First-principles data

WMoNb₂V₄Te₁₆ (Amm2) was studied in rVV10, where its mass per unit volume equals 6.975 g/cc, its average nearest-neighbour interatomic distance equals 2.761 Å, its cell length a equals 13.88 Å, its b-axis length equals 7.328 Å, its lattice parameter c equals 12.69 Å and its average distance from Mo to its 6 nearest neighbors equals 2.793 Å.
Co₃SiGe₃ (Cm) was studied in SG4 (remark: doubtful: the cell and its end members may not have kept one structure), where its alloy formation enthalpy from the C2/m parent compounds Co₃Ge₄ and Co₃Si₄ equals 5.373 meV/atom.